First-principles data

compound & symmetry & theory & average electronic part of the relative permittivity & measured \\
\hline
BN & #216 & PBE & 4.606 & electronic permittivity = 4.5 (cubic, 300 K) \\